Computed values

PBEsol gives BiNaSeTe (space group R3m, #160) a theoretical energy gap of 1.20 eV.

PBE0 gives Bi3InS3Se3 (space group R3m) (+2% biaxial strain in the (001) plane) (remark: doubtful: the step to a band edge, which was taken from another method's bands, may not hold here) a theoretical energy gap of 1.42 eV.

r2SCAN gives Al<sub>2</sub>BaO<sub>6</sub>Zr (space group P4/mmm, #123) a theoretical energy gap of 2.09 eV.

PBE predicts that CsCaBr3 (space group P63/mmc) has a theoretical energy gap of 4.19 eV.

LDA gives fluorite O<sub>2</sub>Zr a theoretical energy gap of 3.19 eV. As measured, O2Zr (Fm-3m) has a band gap of 5.8 eV (cubic fluorite, indirect).

LDA gives Co<sub>2</sub>RuSi<sub>8</sub>Ti (space group Pmmm, #47) a theoretical energy gap of 0.00 eV.

PBE predicts that RuRhCo2 (space group Cmmm) (+1.6% biaxial strain in the (001) plane) has a theoretical energy gap of 0.00 eV.

HSE06@PBE gives ordered Sn<sub>0.25</sub>Si<sub>0.75</sub>O<sub>2</sub> (space group C2/m, #12) (-0.5% equibiaxial strain in (100)) a theoretical energy gap of 5.58 eV.